Relaxed structures from a DFT study of C on Si's site next to Ga on Si's site in SiC (P63mc); 4H polytype

They can include metastable forms, forms that only their symmetry keeps from distorting, and reference structures, such as a clean host or a free molecule. Many lattices were held, and may come from another functional. Learned potentials proposed many of the starting structures, and made any amorphous part.

A supercell with the defect (49 C, 1 Ga and 46 Si atoms, net moment 1 μB), relaxed in r2SCAN:
96
Lattice="9.2337 5.3311 0 -9.2337 5.3311 0 0 5.3311 10.0772" pbc="T T T"
Si -0.01 0.043 -0.001
Si -4.57 2.654 0.004
Si 1.492 2.652 0.003
Si -6.149 5.329 -0.001
Si -3.054 5.3 0.01
Si -0.028 5.297 0.004
Si 3.069 5.328 0
Si -1.54 8 0
C -1.529 2.552 1.607
C 0.093 5.36 1.848
C 1.544 2.667 1.888
C -6.172 5.33 1.89
C 3.095 5.333 1.89
C 6.161 5.323 1.882
C -3.164 5.367 1.855
C -4.62 8.005 1.885
C -1.54 7.988 1.889
C 1.545 7.997 1.885
C 4.614 8.003 1.889
C 0.002 10.645 1.883
Si -0.01 1.781 2.462
Ga -1.55 4.441 2.514
Si 4.617 4.448 2.523
Si -4.628 4.459 2.52
Si 1.551 4.452 2.519
Si -6.158 7.11 2.522
Si -3.091 7.104 2.517
Si 0.003 7.103 2.518
Si 3.08 7.11 2.522
Si 6.163 7.124 2.47
Si -1.538 9.771 2.517
Si 1.536 9.775 2.522
C 1.539 4.446 4.414
C -6.154 7.111 4.417
C -3.079 7.103 4.411
C 0.001 7.102 4.41
C 3.079 7.111 4.417
C 6.174 7.116 4.383
C -4.614 9.775 4.415
C -1.538 9.769 4.406
C 1.537 9.774 4.415
C 4.619 9.778 4.415
C -0.017 12.446 4.38
C -1.54 4.435 4.505
Si 3.077 5.332 5.039
Si -7.702 8 5.025
Si -4.609 7.996 5.046
Si -1.539 7.991 5.024
Si 1.533 7.996 5.045
Si 4.625 8.002 5.027
Si -3.07 10.662 5.034
Si -0.006 10.663 5.032
Si 3.081 10.663 5.039
Si -3.069 5.327 5.056
Si -0.007 5.325 5.054
Si 7.697 8.002 5.053
C -0.001 5.341 6.949
C -4.606 7.999 6.94
C -1.54 7.994 6.899
C 1.527 7.998 6.939
C 4.621 7.996 6.921
C -6.157 10.661 6.924
C -3.073 10.652 6.933
C -0.006 10.652 6.933
C 3.078 10.662 6.924
C -1.54 13.315 6.94
C 1.534 13.326 6.92
C 6.155 10.674 6.952
Si 1.535 11.545 7.549
Si 1.541 6.22 7.564
Si -1.539 6.255 7.576
Si -6.151 8.884 7.553
Si -3.044 8.865 7.583
Si -0.035 8.864 7.579
Si 3.072 8.884 7.552
Si 6.159 8.891 7.558
Si -4.615 11.546 7.55
Si -1.54 11.547 7.569
Si 4.613 11.552 7.565
Si -0.005 14.221 7.558
C -6.126 8.88 9.45
C 3.047 8.88 9.449
C -4.603 11.532 9.438
C 1.523 11.531 9.437
C 1.548 6.215 9.456
C -1.538 6.397 9.499
C -2.91 8.784 9.514
C -0.168 8.781 9.511
C 6.163 8.913 9.454
C 4.607 11.548 9.457
C -1.54 11.553 9.46
C -0.009 14.242 9.453
C -1.539 7.982 10.073
Si 4.614 7.995 10.072
Si 6.166 10.708 10.075
Si 1.54 13.325 10.071

A supercell with the defect (49 C, 1 Ga and 46 Si atoms, net moment 1 μB), relaxed in HSE06:
96
Lattice="9.2337 5.3311 0 -9.2337 5.3311 0 0 5.3311 10.0772" pbc="T T T"
Si -4.568 2.653 0.002
Si 1.492 2.652 0.001
Si -6.147 5.328 -0.001
Si -3.052 5.297 0.004
Si -0.028 5.294 0.001
Si 3.069 5.328 0
Si -1.539 7.999 0
C -1.532 2.522 1.577
C 0.09 5.352 1.848
C 1.547 2.669 1.888
C -6.173 5.332 1.891
C 3.094 5.333 1.892
C 6.162 5.325 1.882
C -3.167 5.36 1.852
C -4.618 8.004 1.885
C -1.54 7.988 1.89
C 1.543 7.999 1.884
C 4.61 8.004 1.889
C -0.001 10.648 1.882
Si 0.005 1.781 2.465
Si 4.618 4.447 2.523
Si -4.632 4.456 2.52
Ga -1.546 4.481 2.538
Si 1.555 4.452 2.519
Si -6.155 7.109 2.522
Si -3.09 7.104 2.515
Si 0.008 7.103 2.515
Si 3.079 7.108 2.521
Si 6.15 7.122 2.472
Si -1.537 9.77 2.516
Si 1.537 9.775 2.522
C 1.539 4.446 4.416
C -6.154 7.111 4.417
C -3.079 7.101 4.41
C 0.002 7.1 4.41
C 3.078 7.111 4.417
C 6.174 7.117 4.382
C -4.613 9.775 4.416
C -1.538 9.769 4.406
C 1.537 9.774 4.416
C 4.618 9.778 4.417
C -0.017 12.447 4.38
C -1.54 4.432 4.514
Si 3.077 5.333 5.039
Si -7.701 8.001 5.026
Si -4.61 7.997 5.045
Si -1.539 7.991 5.021
Si 1.533 7.997 5.044
Si 4.623 8.002 5.028
Si -3.071 10.662 5.032
Si -0.006 10.662 5.032
Si 3.079 10.664 5.039
Si -3.074 5.328 5.06
Si -0.004 5.327 5.058
Si 7.696 8 5.056
C -4.606 7.999 6.941
C -1.54 7.995 6.896
C 1.527 7.999 6.94
C 4.621 7.996 6.922
C -6.157 10.662 6.924
C -3.074 10.652 6.933
C -0.006 10.652 6.933
C 3.078 10.662 6.925
C -1.54 13.315 6.942
C 1.534 13.326 6.921
C -0.001 5.342 6.953
C 6.155 10.674 6.955
Si 1.534 11.546 7.549
Si 1.542 6.221 7.565
Si -1.539 6.257 7.576
Si -6.151 8.885 7.553
Si -3.044 8.865 7.581
Si -0.036 8.864 7.579
Si 3.071 8.885 7.553
Si 6.158 8.891 7.559
Si -4.615 11.546 7.55
Si -1.54 11.547 7.569
Si 4.611 11.553 7.566
Si -0.005 14.222 7.559
C 3.046 8.88 9.45
C -4.601 11.53 9.438
C 1.521 11.529 9.437
C 1.549 6.216 9.457
C -1.538 6.406 9.502
C -2.901 8.778 9.513
C -0.177 8.776 9.513
C -6.125 8.88 9.45
C 6.164 8.915 9.454
C 4.605 11.548 9.458
C -1.54 11.553 9.461
C -0.009 14.244 9.454
Si -0.009 5.375 10.074
C -1.537 7.987 10.059
Si 4.615 7.995 10.07
Si 6.166 10.709 10.074
Si 1.541 13.324 10.07

A supercell with the defect (49 C, 1 Ga and 46 Si atoms, net moment 1 μB), relaxed in PBEsol:
96
Lattice="9.2337 5.3311 0 -9.2337 5.3311 0 0 5.3311 10.0772" pbc="T T T"
Si -4.566 2.656 0.004
Si 1.486 2.655 0.003
Si -6.149 5.329 0
Si -3.053 5.294 0.01
Si -0.031 5.291 0.005
Si 3.068 5.329 0
Si -1.541 8 0.001
C -1.53 2.567 1.601
C 1.542 2.667 1.889
C -6.171 5.33 1.891
C 3.095 5.333 1.891
C 6.16 5.322 1.883
C -3.158 5.366 1.858
C 0.089 5.361 1.851
C -4.621 8.005 1.885
C -1.54 7.988 1.889
C 1.546 7.998 1.885
C 4.617 8.003 1.89
C 0.002 10.645 1.884
Si -0.022 1.784 2.457
Ga -1.549 4.422 2.503
Si 4.618 4.448 2.523
Si -4.626 4.458 2.52
Si 1.548 4.452 2.52
Si -6.159 7.111 2.522
Si -3.091 7.103 2.517
Si 0.002 7.102 2.518
Si 3.081 7.11 2.522
Si 6.175 7.126 2.465
Si -1.539 9.772 2.516
Si 1.535 9.775 2.522
C 1.539 4.446 4.415
C -6.154 7.111 4.417
C -3.079 7.104 4.41
C 0.002 7.102 4.41
C 3.079 7.111 4.417
C 6.176 7.115 4.38
C -4.613 9.775 4.415
C -1.538 9.768 4.406
C 1.538 9.774 4.415
C 4.62 9.778 4.415
C -0.018 12.445 4.377
C -1.54 4.434 4.494
Si 3.078 5.331 5.039
Si -7.703 7.999 5.024
Si -4.608 7.996 5.047
Si -1.538 7.99 5.023
Si 1.534 7.996 5.046
Si 4.628 8 5.026
Si -3.069 10.662 5.034
Si -0.005 10.663 5.032
Si 3.082 10.662 5.039
Si -3.067 5.327 5.054
Si -0.007 5.325 5.053
Si 7.698 8.002 5.052
C -0.003 5.342 6.95
C -4.605 8 6.942
C -1.54 7.994 6.897
C 1.526 7.999 6.941
C 4.621 7.996 6.921
C -6.157 10.662 6.924
C -3.074 10.651 6.934
C -0.006 10.65 6.933
C 3.078 10.662 6.924
C -1.54 13.316 6.939
C 1.533 13.326 6.92
C 6.157 10.674 6.952
Si 1.535 11.545 7.549
Si 1.54 6.22 7.565
Si -1.539 6.256 7.582
Si -6.152 8.884 7.553
Si -3.043 8.865 7.588
Si -0.036 8.864 7.585
Si 3.073 8.884 7.552
Si 6.159 8.892 7.558
Si -4.614 11.546 7.55
Si -1.54 11.547 7.569
Si 4.613 11.552 7.566
Si -0.005 14.222 7.557
C -6.124 8.879 9.45
C 3.044 8.879 9.449
C -4.6 11.53 9.438
C 1.52 11.529 9.437
C 1.548 6.216 9.456
C -1.538 6.419 9.505
C -2.893 8.774 9.519
C -0.186 8.772 9.517
C 6.163 8.916 9.453
C 4.606 11.549 9.457
C -1.541 11.553 9.459
C -0.009 14.245 9.453
Si -0.016 5.379 10.076
C -1.54 7.98 10.07
Si 4.614 7.995 10.072
Si 6.17 10.712 10.075
Si 1.539 13.325 10.071

A supercell with the defect (49 C, 1 Ga and 46 Si atoms, net moment 1 μB), relaxed in RPBE:
96
Lattice="9.2337 5.3311 0 -9.2337 5.3311 0 0 5.3311 10.0772" pbc="T T T"
Si -4.568 2.656 0.004
Si 1.488 2.655 0.003
Si -6.149 5.329 0
Si -3.055 5.296 0.008
Si -0.028 5.293 0.002
Si 3.069 5.329 0
Si -1.54 8 0
C -1.53 2.557 1.603
C 0.096 5.364 1.848
C 1.543 2.667 1.889
C -6.172 5.33 1.891
C 3.096 5.334 1.891
C 6.16 5.322 1.883
C -3.164 5.369 1.855
C -4.621 8.006 1.885
C -1.541 7.988 1.89
C 1.547 7.998 1.885
C 4.616 8.003 1.89
C 0.002 10.644 1.883
Si -0.018 1.782 2.46
Ga -1.55 4.426 2.509
Si 4.618 4.448 2.523
Si -4.628 4.459 2.52
Si 1.551 4.452 2.52
Si -6.159 7.111 2.523
Si -3.092 7.104 2.517
Si 0.003 7.103 2.519
Si 3.081 7.11 2.522
Si 6.172 7.124 2.467
Si -1.538 9.771 2.517
Si 1.535 9.775 2.523
C 1.539 4.446 4.414
C -6.154 7.111 4.417
C -3.08 7.103 4.41
C 0.002 7.102 4.41
C 3.079 7.111 4.417
C 6.176 7.115 4.381
C -4.613 9.775 4.415
C -1.538 9.769 4.406
C 1.537 9.774 4.415
C 4.62 9.778 4.415
C -0.018 12.445 4.377
C -1.54 4.435 4.505
Si 3.077 5.332 5.039
Si -7.703 7.999 5.024
Si -4.609 7.997 5.047
Si -1.539 7.99 5.023
Si 1.534 7.996 5.046
Si 4.627 8.001 5.026
Si -3.069 10.662 5.034
Si -0.006 10.663 5.032
Si 3.081 10.662 5.039
Si -3.069 5.327 5.057
Si -0.006 5.326 5.055
Si 7.698 8.001 5.054
C -4.606 8 6.942
C -1.54 7.994 6.898
C 1.527 7.999 6.94
C 4.621 7.996 6.921
C -6.158 10.662 6.924
C -3.074 10.651 6.933
C -0.006 10.651 6.933
C 3.078 10.662 6.924
C -1.54 13.314 6.941
C 1.534 13.326 6.92
C -0.001 5.342 6.951
C 6.156 10.674 6.953
Si -4.615 11.546 7.55
Si 1.535 11.545 7.548
Si 1.541 6.221 7.565
Si -1.539 6.254 7.58
Si -6.152 8.884 7.553
Si -3.044 8.865 7.587
Si -0.035 8.864 7.583
Si 3.073 8.884 7.552
Si 6.159 8.891 7.558
Si -1.54 11.546 7.569
Si 4.613 11.552 7.566
Si -0.005 14.221 7.558
C -6.125 8.88 9.45
C 3.045 8.88 9.449
C -4.602 11.531 9.437
C 1.521 11.53 9.436
C 1.548 6.216 9.456
C -1.538 6.41 9.501
C -2.9 8.778 9.516
C -0.179 8.776 9.514
C 6.163 8.914 9.454
C 4.606 11.549 9.458
C -1.541 11.553 9.46
C -0.009 14.243 9.453
Si -0.014 5.376 10.075
C -1.54 7.979 10.07
Si 4.614 7.996 10.071
Si 6.169 10.71 10.074
Si 1.539 13.325 10.071
